Computed values

Task: estimate the r²SCAN result for the B-Ga pair (B_{Al}–Ga_{Al}) in wurtzite aluminum nitride (P6₃mc) (defect charge of 0).
Answer: net Bader charge of one nitrogen atom located 1.0 Å from the centre of the defect -2.14 e, net Bader charge of one nitrogen atom located 2.1 Å from the centre of the defect -2.20 e, 2-atom average of the N net atomic charge (Bader) at 2.3 Å from the defect center -2.34 e, 4-atom average of the Al net atomic charge (Bader) at 2.6 Å from the defect center 2.41 e, net Bader charge of one nitrogen atom located 3.0 Å from the centre of the defect -2.35 e and 2-atom average of the N net atomic charge (Bader) at 3.1 Å from the defect center -2.21 e

Task: estimate the r2SCAN on r2SCAN+rVV10 geometries result for an N atom (in C9H17N2Zr; bonded to 2 C and Zr; one of 2 alike) of the adsorbed product of the step O-H* + ZrCp(NMe2)3 → O-Zr(C5H5)(NMe2)2* + HNMe2 on hydroxyl-covered α-Al₂O₃(0001) bearing 5.1 bridging and 5.1 terminal OH per nm² (coverage = 0.73/nm2) (remark: the product may have lower forms).
Answer: Bader effective charge of nitrogen in the ground state -1.31 e, final-state Bader charge of N, including the core-hole charge -1.21 e, extra electrons in the adsorbate's Bader volumes with the core hole relative to the ground state (overestimate of charge transfer) 0.08 and peak-to-peak variation of the initial-state nitrogen 1s shift among like atoms 0.26 eV